Calculated properties

r2SCAN predicts that tetragonal LaCo2SbAs in P4/nmm has a plasma frequency of 3.62 eV, a rms Fermi velocity of 4.78 ×10⁵ m/s, a resistivity times mean free path of 18.9 ×10⁻¹⁶ Ω m², a lowest plasma frequency of 1.99 eV, a highest plasma frequency of 4.21 eV and a resistivity times mean free path along best axis of 13.9 ×10⁻¹⁶ Ω m².

r2SCAN predicts that monoclinic PdCu2Au2Zn2 in C2/m has a plasma frequency of 7.51 eV, a rms Fermi velocity of 10.5 ×10⁵ m/s, a resistivity times mean free path of 9.37 ×10⁻¹⁶ Ω m², a lowest plasma frequency of 6.87 eV, a highest plasma frequency of 8.25 eV and a resistivity times mean free path along best axis of 7.96 ×10⁻¹⁶ Ω m².

r2SCAN predicts that tetragonal ScHf2Ni3 in P4/mmm has a plasma frequency of 4.75 eV, a rms Fermi velocity of 4.62 ×10⁵ m/s, a resistivity times mean free path of 10.7 ×10⁻¹⁶ Ω m², a lowest plasma frequency of 2.86 eV, a highest plasma frequency of 5.45 eV and a resistivity times mean free path along best axis of 8.28 ×10⁻¹⁶ Ω m².

r²SCAN+rVV10 predicts that monoclinic LaC in C2/m has a plasma frequency of 2.97 eV, a rms Fermi velocity of 4.04 ×10⁵ m/s, a resistivity times mean free path of 23.9 ×10⁻¹⁶ Ω m², a lowest plasma frequency of 2.48 eV, a highest plasma frequency of 3.57 eV and a resistivity times mean free path along best axis of 18.1 ×10⁻¹⁶ Ω m².

r2SCAN predicts that monoclinic Sc4PTe2Se in P2/m has a plasma frequency of 2.96 eV, a rms Fermi velocity of 3.95 ×10⁵ m/s, a resistivity times mean free path of 23.5 ×10⁻¹⁶ Ω m², a lowest plasma frequency of 2.01 eV, a highest plasma frequency of 3.34 eV and a resistivity times mean free path along best axis of 18.5 ×10⁻¹⁶ Ω m².

r2SCAN predicts that orthorhombic Fe2Ga in Pnma has a plasma frequency of 4.89 eV, a rms Fermi velocity of 5.28 ×10⁵ m/s, a resistivity times mean free path of 13.3 ×10⁻¹⁶ Ω m², a lowest plasma frequency of 4.71 eV, a highest plasma frequency of 5.06 eV and a resistivity times mean free path along best axis of 10.9 ×10⁻¹⁶ Ω m².

r2SCAN predicts that monoclinic Ta6W3Mo in P21/m has a plasma frequency of 5.52 eV, a rms Fermi velocity of 4.80 ×10⁵ m/s, a resistivity times mean free path of 8.55 ×10⁻¹⁶ Ω m², a lowest plasma frequency of 5.12 eV, a highest plasma frequency of 5.85 eV and a resistivity times mean free path along best axis of 7.95 ×10⁻¹⁶ Ω m².

Measurements on CsC8 (phase not stated) find a plasma energy of 2 eV (single crystal, along c, approximate, effective Drude value, E parallel to c, polarized optical reflectance). r2SCAN predicts that CsC8 in P6222 has a plasma frequency of 3.83 eV, a rms Fermi velocity of 6.60 ×10⁵ m/s, a resistivity times mean free path of 23.9 ×10⁻¹⁶ Ω m², a lowest plasma frequency of 0.68 eV, a highest plasma frequency of 4.67 eV and a resistivity times mean free path along best axis of 16.3 ×10⁻¹⁶ Ω m².

r2SCAN predicts that Sr3La in P63/mmc has a plasma frequency of 1.72 eV, a rms Fermi velocity of 2.01 ×10⁵ m/s, a resistivity times mean free path of 40.2 ×10⁻¹⁶ Ω m², a lowest plasma frequency of 1.21 eV, a highest plasma frequency of 2.44 eV and a resistivity times mean free path along best axis of 21.8 ×10⁻¹⁶ Ω m².

r2SCAN predicts that rhombohedral Nb3V3Sb2 in R32 has a plasma frequency of 1.71 eV, a rms Fermi velocity of 2.13 ×10⁵ m/s, a resistivity times mean free path of 39.4 ×10⁻¹⁶ Ω m², a lowest plasma frequency of 1.69 eV, a highest plasma frequency of 1.75 eV and a resistivity times mean free path along best axis of 38.5 ×10⁻¹⁶ Ω m².

r2SCAN predicts that hexagonal SrAg6Al4 in P-6m2 has a plasma frequency of 5.63 eV, a rms Fermi velocity of 8.14 ×10⁵ m/s, a resistivity times mean free path of 13.5 ×10⁻¹⁶ Ω m², a lowest plasma frequency of 5.14 eV, a highest plasma frequency of 6.51 eV and a resistivity times mean free path along best axis of 10.6 ×10⁻¹⁶ Ω m².

r2SCAN gives Zr5Ge3Si in P63/mcm a plasma frequency of 3.11 eV, a rms Fermi velocity of 4.00 ×10⁵ m/s, a resistivity times mean free path of 21.6 ×10⁻¹⁶ Ω m², a lowest plasma frequency of 2.32 eV, a highest plasma frequency of 4.28 eV and a resistivity times mean free path along best axis of 12.7 ×10⁻¹⁶ Ω m².

r2SCAN predicts that orthorhombic Mg6Rh5Bi in Immm has a plasma frequency of 4.19 eV, a rms Fermi velocity of 5.93 ×10⁵ m/s, a resistivity times mean free path of 18.5 ×10⁻¹⁶ Ω m², a lowest plasma frequency of 3.49 eV, a highest plasma frequency of 5.20 eV and a resistivity times mean free path along best axis of 11.8 ×10⁻¹⁶ Ω m².

r2SCAN gives tetragonal Ba2Cu4InGe3 in P-4m2 a plasma frequency of 4.55 eV, a rms Fermi velocity of 5.92 ×10⁵ m/s, a resistivity times mean free path of 14.6 ×10⁻¹⁶ Ω m², a lowest plasma frequency of 3.58 eV, a highest plasma frequency of 4.97 eV and a resistivity times mean free path along best axis of 12.2 ×10⁻¹⁶ Ω m².

r2SCAN gives monoclinic Y2Au2Ga3 in C2/m a plasma frequency of 4.08 eV, a rms Fermi velocity of 6.40 ×10⁵ m/s, a resistivity times mean free path of 19.9 ×10⁻¹⁶ Ω m², a lowest plasma frequency of 3.59 eV, a highest plasma frequency of 4.61 eV and a resistivity times mean free path along best axis of 16.0 ×10⁻¹⁶ Ω m².

r²SCAN+rVV10 gives monoclinic Sc4Bi2SbAs in P2/m a plasma frequency of 2.41 eV, a rms Fermi velocity of 5.81 ×10⁵ m/s, a resistivity times mean free path of 51.0 ×10⁻¹⁶ Ω m², a lowest plasma frequency of 2.24 eV, a highest plasma frequency of 2.64 eV and a resistivity times mean free path along best axis of 43.1 ×10⁻¹⁶ Ω m².

r2SCAN predicts that cubic Ca4MgAu in F-43m has a plasma frequency of 2.53 eV, a rms Fermi velocity of 2.95 ×10⁵ m/s and a resistivity times mean free path of 24.1 ×10⁻¹⁶ Ω m².

r2SCAN predicts that hexagonal LaIr4Ga in P6/mmm has a plasma frequency of 3.40 eV, a rms Fermi velocity of 3.62 ×10⁵ m/s, a resistivity times mean free path of 16.6 ×10⁻¹⁶ Ω m², a lowest plasma frequency of 3.01 eV, a highest plasma frequency of 4.07 eV and a resistivity times mean free path along best axis of 13.2 ×10⁻¹⁶ Ω m².

r2SCAN gives Sc5Rh4Sn in P4/mmm a plasma frequency of 3.87 eV, a rms Fermi velocity of 5.84 ×10⁵ m/s, a resistivity times mean free path of 20.1 ×10⁻¹⁶ Ω m², a lowest plasma frequency of 3.59 eV, a highest plasma frequency of 4.01 eV and a resistivity times mean free path along best axis of 19.1 ×10⁻¹⁶ Ω m².

r2SCAN gives LaYPdCu in F-43m a plasma frequency of 4.70 eV, a rms Fermi velocity of 5.03 ×10⁵ m/s and a resistivity times mean free path of 11.9 ×10⁻¹⁶ Ω m².

r2SCAN predicts that tetragonal YNpAs2 in P4/mmm has a plasma frequency of 1.71 eV, a rms Fermi velocity of 4.19 ×10⁵ m/s, a resistivity times mean free path of 74.1 ×10⁻¹⁶ Ω m², a lowest plasma frequency of 1.66 eV, a highest plasma frequency of 1.74 eV and a resistivity times mean free path along best axis of 69.5 ×10⁻¹⁶ Ω m².

r2SCAN predicts that Y2AuZn3 in Fmmm has a plasma frequency of 4.56 eV, a rms Fermi velocity of 5.15 ×10⁵ m/s, a resistivity times mean free path of 13.4 ×10⁻¹⁶ Ω m², a lowest plasma frequency of 4.22 eV, a highest plasma frequency of 5.07 eV and a resistivity times mean free path along best axis of 9.94 ×10⁻¹⁶ Ω m².

r2SCAN predicts that Mg5Au2Ga in Pbam has a plasma frequency of 5.14 eV, a rms Fermi velocity of 8.60 ×10⁵ m/s, a resistivity times mean free path of 16.9 ×10⁻¹⁶ Ω m², a lowest plasma frequency of 4.77 eV, a highest plasma frequency of 5.47 eV and a resistivity times mean free path along best axis of 15.6 ×10⁻¹⁶ Ω m².

r2SCAN gives Pd5PtZn6 in Immm a plasma frequency of 6.60 eV, a rms Fermi velocity of 9.15 ×10⁵ m/s, a resistivity times mean free path of 10.9 ×10⁻¹⁶ Ω m², a lowest plasma frequency of 5.36 eV, a highest plasma frequency of 7.20 eV and a resistivity times mean free path along best axis of 8.73 ×10⁻¹⁶ Ω m².